{"formula": "Li5InB4", "sg": "Pmm2, orthorhombic", "xc": "a learned potential, on a structure that the potential relaxed and DFT didn't", "V_MLIP (MLIP-relaxed geometry, not DFT-relaxed) [Å³/atom]": 12.70, "MLIP formation energy (MLIP-relaxed structure, no DFT relaxation) [eV atom⁻¹]": -0.189, "machine-learned force field energy above the hull of competing phases (MLFF-optimised geometry, not optimised by DFT) [meV atom⁻¹]": 63}
{"formula": "SrAl2ThO6", "sg": "R32, rhombohedral", "xc": "DFT-r2SCAN", "atomic volume [Å³/atom]": 11}
{"formula": "CsRhCd4As2", "sg": "P4/mmm, tetragonal", "xc": "r2SCAN, from the Fermi surface", "mean intraband plasma frequency [eV]": 2.44}
{"formula": "Rb2MgCl4", "sg": "I4/mmm, tetragonal", "xc": "DD-r2SCANH with spin-orbit coupling", "offset of the lowest direct gap above the band gap computed with DD-r²SCANH [eV]": 0.18}
{"formula": "AlGeTe3", "sg": "P-1, triclinic", "xc": "r2SCAN+D4", "smallest separation ΔE_min to the next band for near-edge hole states [eV]": 0.03, "smallest principal effective mass of holes [m0]": 0.47, "largest principal effective mass of holes [m0]": 2.58, "VB1–VB2 splitting at the VBM [eV]": 0.61}
{"formula": "SrRu2As2", "sg": "I4/mmm, tetragonal", "xc": "linear response in PBEsol", "electron-phonon coupling strength": 0.42}
{"formula": "K", "sg": "P63/mmc, hexagonal", "xc": "DFT-r2SCAN", "formation energy per atom [eV atom⁻¹]": 0.0}
{"formula": "LaBi3O4Cl4", "sg": "Amm2, orthorhombic", "xc": "DFT-HSE06", "theoretical E_g^dir [eV]": 3.68, "theoretical E_g (with SOC) [eV]": 3.22, "D_calc [g/cc]": 6.94, "ΔE vs. competing phases [meV atom⁻¹]": -4}
{"formula": "K3Be2F7", "sg": "C2221, orthorhombic", "xc": "r2SCAN, of the electrons alone, at long wavelengths", "birefringence": 0.006, "index of refraction (n)": 1.359}
{"formula": "SrAl2P2", "sg": "P63/mmc, hexagonal", "xc": "r2SCAN with independent particles and HSE06's gap, where absorption reaches 1 per μm", "remark": "by direct transitions alone, 1.39 eV above the indirect gap", "absorption onset (α = 1 μm⁻¹) [eV]": 2.07}
{"formula": "Hg2O", "sg": "C2/c", "xc": "DFT-HSE06", "theoretical E_g^dir [eV]": 1.80, "theoretical E_g (with SOC) [eV]": 1.54}
{"formula": "ZrCuSi", "sg": "P63/mmc, hexagonal", "case": "wavelength: 633, thickness: 10", "xc": "PBEsol, from the optical spectrum", "ω_p,intra [eV]": 4.30}
{"formula": "BaTa2S4", "sg": "Pmm2, orthorhombic", "xc": "an independent-particle absorption spectrum (r2SCAN+rVV10, shifted to HSE06's gap)", "birefringence value (Δn) at λ = 589 nm": 1.519, "index of refraction at 589 nm": 3.87, "theoretical absorption onset relative to the band gap [eV]": 0.34}
{"formula": "NaPb2Sn", "sg": "P4/mmm, tetragonal", "xc": "DFT-PBE", "D_calc [g/cc]": 7.90, "ΔE vs. competing phases [meV atom⁻¹]": 5, "atomization energy per atom [eV atom⁻¹]": 2.64, "N(E_F) [per eV per atom]": 0.57}
{"formula": "Cd3AsCl3", "sg": "P-3m1, trigonal", "xc": "r2SCAN+rVV10", "D_calc [g/cc]": 4.64, "ΔE vs. competing phases [meV atom⁻¹]": 12, "atomization energy per atom [eV atom⁻¹]": 2.53}
{"formula": "VO", "sg": "Pmmn, orthorhombic", "xc": "r2SCANh", "formation energy per atom [eV atom⁻¹]": -2.5, "experimental value": "VO (cubic, Fm-3m): formation enthalpy -432 kJ/mol"}
{"formula": "CdGe2O5", "sg": "P-1, triclinic", "xc": "DFT-r2SCAN", "formation energy per atom [eV atom⁻¹]": -1.7}
{"formula": "Ba6ZnSn3Nb2O18", "sg": "I4/mmm", "xc": "DFT-HSE06", "theoretical E_g^dir [eV]": 3.52, "theoretical E_g (with SOC) [eV]": 3.52}
{"formula": "RbLaPdO3", "sg": "C2/m, monoclinic", "xc": "DFT-HSE06", "theoretical energy band gap [eV]": 2.1}
{"formula": "Ti3B2C2", "sg": "R-3m, rhombohedral", "xc": "DFT-PBEsol", "intrinsic (phonon-limited) resistivity along the easy transport direction at room temperature [μΩ·cm]": 7.65, "electrical resistivity anisotropy ratio (max/min)": 1.07, "line resistivity at 8 nm linewidth and 300 K (square cross-section) [μΩ·cm]": 40.2}
{"formula": "Cd2B5O9At·H2O", "sg": "P1, triclinic", "case": "wavelength: 1064", "xc": "crystal optics for second-harmonic generation (r2SCAN's bands, shifted to HSE06's gap)", "walk-off angle ρ for the best phase-matched direction at 1064 nm [degrees]": 2.2, "birefringence value (Δn) at λ = 1064 nm": 0.079, "shortest phase-matched second-harmonic wavelength [nm]": 369}
{"formula": "Cs2BiReO6", "sg": "C2/c, monoclinic", "xc": "DFT-r2SCAN", "D_calc [g/cc]": 5.43, "ΔE vs. competing phases [meV atom⁻¹]": 45, "atomization energy per atom [eV atom⁻¹]": 4.61}
{"formula": "KAu3S2", "sg": "P63/mmc, hexagonal", "xc": "DFT-HSE06", "theoretical E_g^dir [eV]": 1.82}
{"formula": "SrNi2", "sg": "P6/mmm, hexagonal", "xc": "DFT-r2SCAN", "theoretical energy band gap [eV]": 0.0}
{"formula": "NaMoO3F", "sg": "Pnma, orthorhombic", "xc": "DFT-HSE06", "magnetic moment [μB per atom]": 0.0}
{"formula": "BaSi2B2O8", "sg": "P-3, trigonal", "xc": "DFT-r2SCAN", "static relative permittivity": 8}
{"formula": "TlCaSbTe3", "sg": "C2/m, monoclinic", "xc": "r2SCAN, on the structure from rev-vdW-DF2", "electronic contribution to the dielectric constant (r2SCAN)": 19.35}
{"formula": "Cs2PdBr4Cl2", "sg": "I4/mmm, tetragonal", "xc": "r2SCAN+rVV10", "magnetic moment [μB per atom]": 0.0}
{"formula": "BeAl2Se4", "sg": "Fd-3m, cubic", "xc": "r2SCAN+rVV10", "static relative permittivity": 11}
{"formula": "ZrIn3", "sg": "Pm-3m", "xc": "DFT-r2SCAN", "formation energy per atom [eV atom⁻¹]": -0.3}
{"formula": "Ba2PdThO6", "sg": "Fm-3m, cubic", "xc": "DFT-HSE06", "magnetic moment [μB per atom]": 0.0}
{"formula": "CsSbO(OH)4", "sg": "I222", "xc": "DFT-HSE06", "atomic volume [Å³/atom]": 12}